Calculated properties

formula & system & functional & remark & result \\
\hline
amorphous Ga-Zn mixed oxide with a molar Ga-to-Zn ratio of 2:1 & O atom (bonded to 2 Ga and 1 Zn; to 3 Ga without the defect; 3.64 Å from the defect) at an O vacancy with one H 4.1 Å away (charge -1; as H on metal; the missing O was bonded to 2 Ga and 1 Zn; the metals nearest to the vacant site are Zn at 1.3 Å, Ga at 1.4 Å, Ga at 2.5 Å, Ga at 3.3 Å and Ga at 3.7 Å) & r2SCAN meta-GGA & such values missed their lab check; a learned potential made the glass; metals trap two of the electrons; includes a lasting rearrangement of the glass & ¹⁷O quadrupolar coupling constant C_Q 4.99 MHz; quadrupolar asymmetry parameter η$_Q$ 0.68 \\
amorphous In-Ga mixed oxide with a molar In-to-Ga ratio of 3:1 & O atom (bonded to 3 In; 1.93 Å from the defect) at interstitial H (charge -1; as a hydroxyl; nearest metals In at 2.4 Å, Ga at 2.6 Å, In at 2.6 Å, In at 2.7 Å and In at 2.8 Å) & HSE06 on r2SCAN geometries & such values missed their lab check; a learned potential made the glass; it may ionize in a larger cell; metals trap two of the electrons, and in HSE06 such forms are almost never as stable as charge +1 & ¹⁷O quadrupolar coupling constant C_Q 5.02 MHz \\
amorphous InGaZnO4 (cooled at 3 K/ps) & O atom (of a hydroxyl; neighbours Zn at 2.08 Å (which has 3 O), In at 2.15 Å (6 O), In at 2.43 Å (6 O); H at 0.968 Å; 0.97 Å from the defect) at interstitial H (charge -1; as a hydroxyl; nearest metals Zn at 2.5 Å, In at 2.6 Å, In at 2.7 Å, In at 2.7 Å and In at 2.7 Å) & HSE06 on r2SCAN geometries & such values missed their lab check; a learned potential made the glass; metals trap two of the electrons, and in HSE06 such forms are almost never as stable as charge +1; includes a lasting rearrangement of the glass & ¹⁷O quadrupolar coupling constant C_Q -5.97 MHz; quadrupolar asymmetry parameter η$_Q$ 0.26 \\
amorphous In-Zn oxide (In:Zn = 2:1) & O atom (of a hydroxyl; neighbours In at 2.23 Å (which has 5 O), In at 2.25 Å (5 O), In at 2.29 Å (6 O); H at 0.993 Å; 0.99 Å from the defect) at interstitial H (charge +1; as a hydroxyl; nearest metals Zn at 2.3 Å, In at 2.6 Å, In at 2.7 Å, In at 2.8 Å and In at 3.0 Å) & r2SCAN meta-GGA & such values missed their lab check; a learned potential made the glass & ¹⁷O quadrupolar coupling constant C_Q -4.88 MHz; quadrupolar asymmetry parameter η$_Q$ 0.25 \\
amorphous In-Ga oxide (In:Ga = 2:1) & O atom (of a hydroxyl; neighbours In at 2.12 Å (which has 6 O), In at 2.17 Å (6 O), In at 2.34 Å (6 O); H at 0.998 Å; 1.0 Å from the defect) at interstitial H (charge +1; as a hydroxyl; nearest metals In at 2.4 Å, In at 2.4 Å, In at 2.7 Å, Ga at 2.7 Å and Ga at 2.9 Å) & r2SCAN meta-GGA & such values missed their lab check; a learned potential made the glass & ¹⁷O quadrupolar coupling constant C_Q -4.17 MHz; quadrupolar asymmetry parameter η$_Q$ 0.50 \\
amorphous Ga-Zn mixed oxide with a molar Ga-to-Zn ratio of 1:2 & O atom (bonded to 1 Ga and 2 Zn; 2.98 Å from the defect) (the higher in coupling of 2 such) at an O vacancy with one H 4.0 Å away (charge -1; as H on metal; the missing O was bonded to 1 Ga and 2 Zn; the metals nearest to the vacant site are Zn at 1.4 Å, Zn at 1.7 Å, Ga at 2.1 Å, Ga at 3.1 Å and Zn at 3.2 Å) & HSE06 on r2SCAN geometries & such values missed their lab check; a learned potential made the glass; metals trap two of the electrons, and in HSE06 such forms are almost never as stable as charge +1 & ¹⁷O quadrupolar coupling constant C_Q 4.32 MHz \\
amorphous Ga-Zn mixed oxide with a molar Ga-to-Zn ratio of 1:1 & O atom (bonded to 4 Zn; 2.71 Å from the defect) at interstitial H (charge -1; as H on metal; nearest metals Zn at 1.7 Å, Ga at 1.8 Å, Zn at 3.1 Å, Zn at 3.2 Å and Ga at 3.2 Å) & LAK on r2SCAN geometries & such values missed their lab check; a learned potential made the glass; usually not the lowest form at this charge & ¹⁷O quadrupolar coupling constant C_Q 0.43 MHz \\
amorphous indium gallium zinc oxide with an atomic ratio of In:Ga:Zn = 1:3:6 & O atom (bonded to 4 Zn at 1.93 to 2.04 Å) (the lower in coupling of 2 such), non-defective cell, melt-quench realization 6 & HSE06 on r2SCAN geometries & such values missed their lab check; a learned potential made the glass & ¹⁷O quadrupolar coupling constant C_Q 0.93 MHz \\
amorphous indium gallium zinc oxide with an atomic ratio of In:Ga:Zn = 1:1:2 & O atom (bonded to 2 In and 2 Zn; 2.73 Å from the defect) at interstitial H (charge -1; as H on metal; nearest metals Zn at 1.7 Å, Zn at 1.8 Å, Zn at 2.8 Å, Zn at 3.0 Å and In at 3.0 Å) & LAK on r2SCAN geometries & such values missed their lab check; a learned potential made the glass; usually not the lowest form at this charge & ¹⁷O quadrupolar coupling constant C_Q -2.26 MHz \\
amorphous In-Ga mixed oxide with a molar In-to-Ga ratio of 1:2 & O atom (bonded to 1 In and 2 Ga at 1.86 to 2.11 Å), non-defective cell, melt-quench realization 6 & r2SCAN meta-GGA & such values missed their lab check; a learned potential made the glass & ¹⁷O quadrupolar coupling constant C_Q 5.40 MHz; quadrupolar asymmetry parameter η$_Q$ 0.68 \\
amorphous In-Zn oxide (In:Zn = 5:1) & O atom (bonded to 3 In and 1 Zn; 2.85 Å from the defect) at an O vacancy holding two H (charge 0; as two H on metals; the missing O was bonded to 2 In and 1 Zn; nearest metals Zn at 1.9 Å, In at 2.2 Å, In at 2.4 Å, Zn at 3.2 Å and In at 3.4 Å) & r2SCAN meta-GGA & such values missed their lab check; a learned potential made the glass; the structure isn't a minimum in HSE06 & ¹⁷O quadrupolar coupling constant C_Q 1.45 MHz; quadrupolar asymmetry parameter η$_Q$ 0.83 \\
amorphous indium gallium zinc oxide with an atomic ratio of In:Ga:Zn = 1:4:1 & O atom (bonded to 3 Ga; 2.88 Å from the defect) at an O vacancy (charge +2; the missing O was bonded to 1 In and 2 Ga; nearest metals Ga at 2.6 Å, In at 2.6 Å, Ga at 2.8 Å, Ga at 3.0 Å and Ga at 3.2 Å) & HSE06 on r2SCAN geometries & such values missed their lab check; a learned potential made the glass & ¹⁷O quadrupolar coupling constant C_Q 5.19 MHz \\